Computed values

According to PET-OMat-S (machine-learned potential), Pt₂Ni₃IrAl₆ (#38) has an arithmetic mean of the Voigt and Reuss shear moduli of 47.76 GPa, a polycrystalline Young's modulus (Hill) of 131.4 GPa, a Poisson's ratio from the Hill-averaged bulk and shear moduli of 0.376, a longitudinal wave velocity of the polycrystalline aggregate of 4.993 km/s, a transverse acoustic velocity vT in polycrystalline form of 2.228 km/s and a θD from elastic constants of 316.4 K.